Computed values

Cs1 Hg1 (P-1, #2), r2SCAN structure, axes a < b < c / HSE06 + Boltzmann transport with a constant mean free path (remark: the same calculation in r2SCAN missed its lab check; the mean Hall coefficient's sign depends on the scattering that is assumed) / ordinary ⟨R_H⟩ (295 K, B → 0, orientation average) 3.19 ×10⁻¹⁰ m³/C